DFT results

At the r²SCAN level, Σ3 (112)[1-10] symmetric tilt grain boundary of CsCl-structured NiAl with substitutional Mn on Ni sites (1.24 solute atoms per nm²) (remark: not checked against measurements) shows a segregation energy at the most favourable site relative to the corresponding bulk NiAl site, negative if bound of -0.33 eV.